Simulation summary

hexagonal LiPtTe (P63mc)
functional: r2SCAN
net spin moment: 0.00 μB per atom

orthorhombic LiLaO(OH)2 (Fmmm)
functional: HSE06
net spin moment: 0.00 μB per atom

cubic Cs2YIO6 (Fm-3m)
functional: HSE06
net spin moment: 0.00 μB per atom

rhombohedral Ge3(BO3)2 (R-3c)
functional: r2SCAN+rVV10
net spin moment: 0.00 μB per atom

monoclinic CsScTe3 (P21/c)
functional: r2SCAN
net spin moment: 0.00 μB per atom

HgInGaSe2 (P3m1)
functional: r2SCAN+rVV10
net spin moment: 0.00 μB per atom

tetragonal Li2MgIn2 (P4/mbm)
functional: r2SCAN
net spin moment: 0.00 μB per atom

tetragonal BiAlSCl4 (I-4)
functional: r2SCAN+rVV10
net spin moment: 0.00 μB per atom

orthorhombic Rb2PtS2 (Immm)
functional: HSE06
net spin moment: 0.00 μB per atom

TiAu4 (I4/m)
functional: r2SCAN
net spin moment: 0.00 μB per atom

AgHS (R3m)
functional: r2SCAN
net spin moment: 0.00 μB per atom

LiBaCoH6 (Cm)
functional: r2SCAN
net spin moment: 0.00 μB per atom